DFT results

Compound & Space group & Theory & Volume [Å³ per atom] \\
\hline
CuAu-I-type Ga2SbAs & - & SevenNet-0 (machine-learned potential) & 27 \\
KLaTi2O6 & Amm2 & PBE & 12 \\
Pb4TeS3 & Pm-3m & PBEsol & 28 \\
ZnHgTe2 & R3m & SevenNet-l3i5 (machine-learned potential) & 33 \\